Calculated properties

With r2SCAN+rVV10//rev-vdW-DF2, we obtain for the reaction Ru(cyclo[C(CH(CH2)(CH3))CHCHC(CH3)CHCH])(chd)* → Ru(chd)* + cyclo[C(CH(CH2)(CH3))CHCHC(CH3)CHCH]* on Ru(10-15) (chd: 1,3-cyclohexadiene) (remark: the same calculation in rev-vdW-DF2 missed its lab check; the barrier may be too low, as DFT didn't follow the whole path) an activation energy from the adsorbed reactant of 0.11 eV.